PBEsol run on Ni3V2O8 (P-1) finished: frequency of the lowest Γ-point optical mode (negative values denote imaginary frequencies) = 112.3 cm⁻¹
HSE06 run on Ge4S2SeTe (P4mm) finished: average electron effective mass = 0.22 m_e
r2SCAN+D3(BJ)-ATM run on monoclinic Hf3Zn2CdGa6 (C2/m, No. 12) finished: volume = 16.6 Å³ per atom
PET-OMat-S (machine-learned potential) run on tetragonal La2PSe (P4/mmm, No. 123) finished: bulk modulus B = 71 GPa
r2SCAN run on Ca6MgCd3InGa (I4mm) finished: volume = 27.8 Å³ per atom
SevenNet-0 (machine-learned potential) run on hexagonal Ba2AgAuAs2 (P-6m2, No. 187) finished: Voigt–Reuss–Hill shear modulus = 18.97 GPa, Hill-averaged Young's modulus = 49.86 GPa, elastic stiffness c11 = 86.49 GPa, elastic stiffness c12 = 45.59 GPa, elastic stiffness c13 = 25.64 GPa, elastic stiffness c33 = 55.04 GPa
HSE06 run on trigonal ZrMn2O6 (P-31m, No. 162) (remark: not the ground state) finished: directional harmonic mean hole mass ⟨1/mh*⟩⁻¹ = 1.665 m_e, maximum site-projected spin moment = 2.709 Bohr magnetons
r2SCAN run on orthorhombic Ta2NiIrPt2Zn2 (C222, No. 21), +1.6% biaxial (001) strain at constant perpendicular cell length (remark: without LO-TO splitting) finished: maximum zone-center phonon frequency (no LO-TO splitting) = 214 cm⁻¹
r2SCAN+rVV10+SOC run on monoclinic ordered AgAlS0.5Se1.5 (C2, No. 5) finished: average electron effective mass = 0.19 m_e
r2SCAN run on tetragonal CaAgPtGe2 (I-4m2, No. 119) finished: ρλ product along [001] = 11.13 10⁻¹⁶ Ω m²
LDA run on trigonal ordered Ga0.5In0.5As0.5Sb0.5 (P3m1, No. 156), (11-20) in-plane biaxial strain of +0.75% finished: elastic strain energy = 1.169 meV atom⁻¹, mean in-plane stress σ∥ (positive = tensile) = 0.859 GPa
HSE06 run on La4Se3SCl4 (Pm) finished: longitudinal sound speed in the polycrystalline material = 4.479 km s⁻¹, vt (polycrystal) = 2.421 km s⁻¹, θD from elastic constants = 275.6 K